DFT results

| formula | case | theory | shortest bond from adsorbate Ge to surface Pd [Å] |
|---|---|---|---|
| GeH4(ads) on clean Pd(111) | coverage 0.95 per nm², reacted: split into GeH (on Pd) and 3 × H (on Pd), 3 Ge-H bonds opened | RPBE | 2.38 |